First-principles data

1. AcAl3 [P63/mmc]: r²SCAN spin polarisation of the current, negative for the minority spin 0.00 %, lowest plasma frequency of any direction 2.69 eV, highest plasma frequency of any direction 4.77 eV, resistivity times mean free path 24.3 10⁻¹⁶ Ω m², resistivity times mean free path, along the best axis 14.0 10⁻¹⁶ Ω m², resistivity times mean free path, along the worst axis 38.8 10⁻¹⁶ Ω m²
2. Zr2Al4C5 [R-3m]: r²SCAN spin polarisation of the current, negative for the minority spin 0.00 %, lowest plasma frequency of any direction 1.07 eV, highest plasma frequency of any direction 2.74 eV, resistivity times mean free path 40.2 10⁻¹⁶ Ω m², resistivity times mean free path, along the best axis 30.3 10⁻¹⁶ Ω m², resistivity times mean free path, along the worst axis 116.8 10⁻¹⁶ Ω m²
3. Ca4Zn2N [I41/amd]: r²SCAN spin polarisation of the current, negative for the minority spin 0.00 %, lowest plasma frequency of any direction 1.04 eV, highest plasma frequency of any direction 3.09 eV, resistivity times mean free path 30.1 10⁻¹⁶ Ω m², resistivity times mean free path, along the best axis 21.8 10⁻¹⁶ Ω m², resistivity times mean free path, along the worst axis 127.8 10⁻¹⁶ Ω m²
4. Zr3B4 [Immm]: r²SCAN spin polarisation of the current, negative for the minority spin 3 %, lowest plasma frequency of any direction 3.20 eV, highest plasma frequency of any direction 5.47 eV, resistivity times mean free path 13.8 10⁻¹⁶ Ω m², resistivity times mean free path, along the best axis 8.7 10⁻¹⁶ Ω m², resistivity times mean free path, along the worst axis 25.1 10⁻¹⁶ Ω m²
5. Nb5Te4 [I4/m]: r²SCAN spin polarisation of the current, negative for the minority spin 0.00 %, lowest plasma frequency of any direction 2.47 eV, highest plasma frequency of any direction 3.16 eV, resistivity times mean free path 24.3 10⁻¹⁶ Ω m², resistivity times mean free path, along the best axis 16.6 10⁻¹⁶ Ω m², resistivity times mean free path, along the worst axis 31.7 10⁻¹⁶ Ω m²
6. NiAuSb4 [P21/c]: r²SCAN spin polarisation of the current, negative for the minority spin 0.00 %, lowest plasma frequency of any direction 4.05 eV, highest plasma frequency of any direction 4.27 eV, resistivity times mean free path 16.9 10⁻¹⁶ Ω m², resistivity times mean free path, along the best axis 15.8 10⁻¹⁶ Ω m², resistivity times mean free path, along the worst axis 17.8 10⁻¹⁶ Ω m²
7. V5Al2C3 [R-3m]: r²SCAN spin polarisation of the current, negative for the minority spin 0.00 %, lowest plasma frequency of any direction 1.28 eV, highest plasma frequency of any direction 4.12 eV, resistivity times mean free path 15.5 10⁻¹⁶ Ω m², resistivity times mean free path, along the best axis 11.2 10⁻¹⁶ Ω m², resistivity times mean free path, along the worst axis 69.2 10⁻¹⁶ Ω m²
8. Zr4RuPd [P4/mcc]: r²SCAN spin polarisation of the current, negative for the minority spin 0.00 %, lowest plasma frequency of any direction 2.39 eV, highest plasma frequency of any direction 2.45 eV, resistivity times mean free path 20.9 10⁻¹⁶ Ω m², resistivity times mean free path, along the best axis 20.6 10⁻¹⁶ Ω m², resistivity times mean free path, along the worst axis 21.0 10⁻¹⁶ Ω m²
9. LiNiSn2 [Fm-3m]: r²SCAN spin polarisation of the current, negative for the minority spin 0.00 %, lowest plasma frequency of any direction 6.17 eV, highest plasma frequency of any direction 6.17 eV, resistivity times mean free path 10.0 10⁻¹⁶ Ω m², resistivity times mean free path, along the best axis 10.0 10⁻¹⁶ Ω m², resistivity times mean free path, along the worst axis 10.0 10⁻¹⁶ Ω m²
10. Y3N2 [R-3m]: r²SCAN spin polarisation of the current, negative for the minority spin 0.00 %, lowest plasma frequency of any direction 1.45 eV, highest plasma frequency of any direction 3.38 eV, resistivity times mean free path 22.0 10⁻¹⁶ Ω m², resistivity times mean free path, along the best axis 16.0 10⁻¹⁶ Ω m², resistivity times mean free path, along the worst axis 91.8 10⁻¹⁶ Ω m²
11. B2 CoAl [Pm-3m]: r²SCAN spin polarisation of the current, negative for the minority spin 0.00 %, lowest plasma frequency of any direction 4.28 eV, highest plasma frequency of any direction 4.28 eV, resistivity times mean free path 19.5 10⁻¹⁶ Ω m², resistivity times mean free path, along the best axis 19.5 10⁻¹⁶ Ω m², resistivity times mean free path, along the worst axis 19.5 10⁻¹⁶ Ω m²
12. CaIrB [Cmce]: r²SCAN spin polarisation of the current, negative for the minority spin 0.00 %, lowest plasma frequency of any direction 1.33 eV, highest plasma frequency of any direction 3.64 eV, resistivity times mean free path 29.4 10⁻¹⁶ Ω m², resistivity times mean free path, along the best axis 19.7 10⁻¹⁶ Ω m², resistivity times mean free path, along the worst axis 94.0 10⁻¹⁶ Ω m²
13. beta-niobium subnitride: r²SCAN spin polarisation of the current, negative for the minority spin 0.00 %, lowest plasma frequency of any direction 3.55 eV, highest plasma frequency of any direction 4.48 eV, resistivity times mean free path 15.2 10⁻¹⁶ Ω m², resistivity times mean free path, along the best axis 11.8 10⁻¹⁶ Ω m², resistivity times mean free path, along the worst axis 17.7 10⁻¹⁶ Ω m²
14. Ca2CoIn8 [P4/mmm]: r²SCAN spin polarisation of the current, negative for the minority spin 0.00 %, lowest plasma frequency of any direction 2.53 eV, highest plasma frequency of any direction 4.03 eV, resistivity times mean free path 23.1 10⁻¹⁶ Ω m², resistivity times mean free path, along the best axis 19.1 10⁻¹⁶ Ω m², resistivity times mean free path, along the worst axis 40.5 10⁻¹⁶ Ω m²
15. Ca2AgGa7 [P-4m2]: r²SCAN spin polarisation of the current, negative for the minority spin 0.00 %, lowest plasma frequency of any direction 2.37 eV, highest plasma frequency of any direction 5.59 eV, resistivity times mean free path 19.8 10⁻¹⁶ Ω m², resistivity times mean free path, along the best axis 14.7 10⁻¹⁶ Ω m², resistivity times mean free path, along the worst axis 64.2 10⁻¹⁶ Ω m²
16. barium monosilicide [Cmcm]: r²SCAN+rVV10 spin polarisation of the current, negative for the minority spin 0.00 %, root-mean-square Fermi velocity 3.82 10⁵ m/s, lowest plasma frequency of any direction 1.15 eV, resistivity times mean free path 70.0 10⁻¹⁶ Ω m², resistivity times mean free path, along the best axis 39.1 10⁻¹⁶ Ω m², resistivity times mean free path, along the worst axis 140.0 10⁻¹⁶ Ω m²